First-principles data

formula & case & functional & remark & d(Si–N) [angstrom] & shortest Si–C bond [angstrom] & maximum Si–C bond length [angstrom] & Δz above the uppermost heavy atom of the adsorbate-free surface [angstrom] \\
\hline
bare Cu2O(111) & Si atom (bonded to N and 3 C) of intact adsorbed SiMe3(NMe2), coverage 0.81 per nm² & r2SCAN+rVV10 & another termination may be more stable; the surface is metastable, as it has a lower form & 1.84 & 1.85 & 1.87 & 2.8 \\